When Hg3Zn3Se2S4 (No. 8) is calculated with Stillinger-Weber (force field), the shear modulus (Hill average) is 28.48 GPa, the Young's modulus (Hill average) is 75.60 GPa, the Poisson's ratio (Hill average) is 0.328, the longitudinal speed of sound in a polycrystal is 4.169 km/s, the transverse speed of sound in a polycrystal is 2.111 km/s and the elastic Debye temperature is 246.1 K.
We ran HSE06 on CuPtCo (No. 129) and found that its elastic constant C44 is -147.9 GPa and its largest spin moment on one atom is 2.203 μB.
We ran PET-OMAD-S (machine-learned potential) on SnGeO4 (No. 119) (biaxially strained by -1% in the (001) plane) and found that its mean lattice thermal conductivity at 300 K is 11.29 W/(m K), its lattice thermal conductivity across the c axis at 300 K is 11.73 W/(m K), its lattice thermal conductivity along the c axis at 300 K is 10.41 W/(m K) and its mean lattice thermal conductivity at 300 K with a single isotope of each element is 11.43 W/(m K).
We ran r²SCAN on Cu2IrPt (No. 225) and found that its formation energy is 0.14 eV/atom.
We ran HLE16 on AlAuSe2 (No. 84) and found that its hole mass (harmonic mean over directions) is 0.980 m_e.
We ran PET-OMAD-S+D3(BJ) (machine-learned potential) on boron monoselenide (No. 166) (at a pressure of 1.5 GPa) and found that its lowest optical phonon at the zone centre (negative if imaginary) is 122.9 cm⁻¹.
When InAlLi2Se4 (No. 82) is calculated with GGA-PBEsol (remark: without LO-TO splitting), the highest zone-center phonon frequency is 361 cm-1.
When W5Ta3 (No. 229) is calculated with r²SCAN, the electron-phonon coupling constant λ is 0.197 and the electrons' mean free path at 300 K is 22.28 nm.
When VTi4HfN6 (No. 156) is calculated with PET-OMat-S (machine-learned potential), the bulk modulus is 261 GPa.
We ran HSE06+D3(BJ) on Lu2YF3Br6 (No. 12) (-1% [001] uniaxial strain) and found that its lowest optical phonon at the zone centre (negative if imaginary) is 41.36 cm⁻¹.
When Al2PAs (P21/m) is calculated with r²SCAN, the density is 2.962 g/cm³, the mean distance to the nearest neighbour is 2.369 Å, the lattice constant a is 6.825 Å, the lattice constant b is 3.941 Å, the lattice constant c is 7.038 Å and the β of the conventional cell is 108.8 °.
When La2Mg (No. 63) (biaxially strained by -1% in the (001) plane) is calculated with SevenNet-l3i5 (machine-learned potential), the lowest optical phonon at the zone centre (negative if imaginary) is 21.25 cm⁻¹.